DFT results

Compound  Space group  System  Functional  Remark  Surface energy [J/m^2]
LiHF2  R-3m  (01-12) surface  DFT (r2SCAN)  -  0.25
tetragonal W$_5$B$_2$S(1 1 2) surface  I4/mcm, no. 140  -  DFT (r2SCAN)  -  1.23
trigonal BiScTeO$_6$(0001) surface  P$\bar{3}$1c, no. 163  -  DFT (r2SCAN)  may be polar  1.90
Mg2CdTe3  Cc  (33-1) surface  r2SCAN+rVV10  -  0.44